Calculations on monoclinic In₂Y₂Se₃S₃ (Cm) with LDA (remark: doubtful: it includes the strain energy of another functional's geometry) yield an YInSe₃–YInS₃ mixing energy (P3m1 endmembers as reference) of 3.988 meV per atom.